Computed values

Sc4SbSeBr4 in P2/m, monoclinic; r2SCAN; average volume per atom 26 Å^3/atom
YSc2Zr2N5 in C2/m, monoclinic; r2SCAN; total magnetic moment per atom 0.0 μB/atom